Ba2NiTiS4 in Fddd
functional: GGA-PBE
net magnetic moment μ: 0.00 Bohr magnetons per atom

NiReF6 in I4/m
functional: PBE+U
net magnetic moment μ: 0.00 Bohr magnetons per atom

TiCoGa in P-62m
functional: GGA-PBE
net magnetic moment μ: 0.03 Bohr magnetons per atom

CaSnN2 in I41/amd
functional: r²SCAN
net magnetic moment μ: 0.00 Bohr magnetons per atom

MnScO3 in Cc
functional: r²SCAN
remark: the magnetic order is undecided
net magnetic moment μ: 0.80 Bohr magnetons per atom

Ni12Si7 in R-3m
functional: GGA-PBE
net magnetic moment μ: 0.00 Bohr magnetons per atom

CsGdZnSe3 in Cmcm
functional: r2SCAN+rVV10
net magnetic moment μ: 0.00 Bohr magnetons per atom

KNb3O8 (potassium triniobate) in P21/m
functional: r2SCAN+rVV10
net magnetic moment μ: 0.00 Bohr magnetons per atom

Ba(NH2)I in Pnma
functional: r2SCAN+rVV10
net magnetic moment μ: 0.00 Bohr magnetons per atom

PaO2F in P3m1
functional: r2SCAN+rVV10
net magnetic moment μ: 0.00 Bohr magnetons per atom

RhGa in P63/mmc
functional: r²SCAN
net magnetic moment μ: 0.00 Bohr magnetons per atom

Cu3PdO4 in P2/m
functional: r²SCAN
net magnetic moment μ: 0.12 Bohr magnetons per atom

CrThN2H in P42/mnm
functional: r2SCAN+rVV10
net magnetic moment μ: 0.00 Bohr magnetons per atom

LuNiSn in Pnma
functional: r²SCAN
net magnetic moment μ: 0.00 Bohr magnetons per atom

A15 V3Au
functional: r²SCAN
net magnetic moment μ: 0.00 Bohr magnetons per atom

Na2Si(BO3)2 in R-3m
functional: r2SCAN+rVV10
net magnetic moment μ: 0.00 Bohr magnetons per atom

TiTaP in P-62m
functional: r²SCAN
net magnetic moment μ: 0.17 Bohr magnetons per atom

BeCr2O7 in I41
functional: r2SCAN+U
net magnetic moment μ: 0.00 Bohr magnetons per atom

LaMoRu4Ge3 in I4mm
functional: r²SCAN
net magnetic moment μ: 0.00 Bohr magnetons per atom

Na5Ir3O12 in P-6
functional: r²SCAN
remark: the magnetic order is undecided
net magnetic moment μ: 0.10 Bohr magnetons per atom

GaVF4 in C2/m
functional: r²SCAN
remark: the magnetic order is undecided
net magnetic moment μ: 0.50 Bohr magnetons per atom

NaLiLa2O4 in I-4m2
functional: r²SCAN
net magnetic moment μ: 0.00 Bohr magnetons per atom

K2Hf2O5 in Fddd
functional: GGA-PBE
net magnetic moment μ: 0.00 Bohr magnetons per atom

Li4VCl6F in F-43m
functional: r2SCAN+U
remark: the magnetic order is undecided
net magnetic moment μ: 0.17 Bohr magnetons per atom

HfFe in Pm-3m
functional: r²SCAN
net magnetic moment μ: 0.00 Bohr magnetons per atom

CeMn2Ge2N in P4/mmm
functional: r²SCAN
net magnetic moment μ: 1.26 Bohr magnetons per atom

CsInBr4 in Cmc21
functional: r2SCAN+rVV10
net magnetic moment μ: 0.00 Bohr magnetons per atom

WCr2Si6 in I4/mmm
functional: r²SCAN
net magnetic moment μ: 0.00 Bohr magnetons per atom

Li2CaPb in Fm-3m
functional: GGA-PBE
net magnetic moment μ: 0.00 Bohr magnetons per atom

CuReO4Cl in Pmmn
functional: r²SCAN
net magnetic moment μ: 0.00 Bohr magnetons per atom

BaLaScHfO6 in R3
functional: r²SCAN
net magnetic moment μ: 0.00 Bohr magnetons per atom

cubic quadruple perovskite SrMn7O12
functional: r²SCAN
net magnetic moment μ: 1.35 Bohr magnetons per atom